3C-silicon carbide [F-43m], missing silicon atom (VSi), 3C polytype, charge +1, spin 1/2, about C2v symmetry, nucleus: C with 4 Si at 1.89 to 1.90 Å, 5.43 Å from the atom with the most spin, mean of 4 alike
functional: DD-PBE0 on HSE06 geometries
remark: a lower, rearranged state exists; the state is in doubt; may be spin-contaminated
A_iso(¹³C): -7.42 MHz
dipolar part of the ¹³C hyperfine interaction, (A∥ − A_iso)/2: -1.52 MHz
N↑ − N↓ in the atom's Voronoi cell: -0.013 electrons

sinoite (disilicon dinitride oxide), pair made of a carbon atom occupying a nitrogen lattice site and a carbon atom occupying a nitrogen lattice site (CN–CN), charge +1, spin 1/2, about C1 symmetry, nucleus: C with 3 Si at 1.82 to 1.87 Å, part of the defect and with the most spin
functional: PBEsol on HSE06 geometries
remark: this charge is never the stable one
A_iso(¹³C): 38.9 MHz
dipolar part of the ¹³C hyperfine interaction, (A∥ − A_iso)/2: 48.2 MHz
N↑ − N↓ in the atom's Voronoi cell: 0.559 electrons